{"compound": "Ba4ZnGa", "space_group": "P4/mmm", "method": "r2SCAN+rVV10", "R at λ = 450 nm [%]": 44, "R at λ = 550 nm [%]": 56, "R at λ = 633 nm [%]": 55, "R at λ = 650 nm [%]": 54}